compound, space group, theory, result, experiment
MnLa2PoO6, Fm-3m, PBE+U, largest atomic moment 3.92 μB; magnetisation 0.38 T; size of the spin polarisation at Fermi level 66 %; lead of parallel spins over the best other order 40 meV per magnetic atom, -
FeCaNaH6, F-43m, r2SCAN, largest atomic moment 0.83 μB; magnetisation 0.00 T; lead of parallel spins over the best other order -1 meV per magnetic atom, -
MnO, P63/mmc, r2SCAN+U+rVV10, largest atomic moment 4.23 μB; magnetisation 0.00 T; lead of parallel spins over the best other order -94 meV per magnetic atom, MnO (Fm-3m): ordered moment = 4.79 μB (for Mn)
MnCaSrSb2, Cc, HSE06, largest atomic moment 4.35 μB; magnetisation 0.00 T; lead of parallel spins over the best other order -45 meV per magnetic atom, -
Pt3PdGd, C2, r2SCAN, largest atomic moment 7.04 μB; magnetisation 0.30 T; size of the spin polarisation at Fermi level 1 %, -
CrO2, Pbcn, r2SCAN+U, largest atomic moment 1.97 μB; magnetisation 0.83 T; size of the spin polarisation at Fermi level 100 %; lead of parallel spins over the best other order 73 meV per magnetic atom, "CrO2 (rutile, P42/mnm): saturation magnetisation = 0.647 T (293 K)"
Co3Cl, I4/mmm, PBE, largest atomic moment 1.87 μB; magnetisation 0.93 T; size of the spin polarisation at Fermi level 73 %; lead of parallel spins over the best other order 0.0 meV per magnetic atom, -
Fe4Ba3O9, Cm, r2SCAN+U, largest atomic moment 3.67 μB; magnetisation 0.00 T; lead of parallel spins over the best other order -250 meV per magnetic atom, -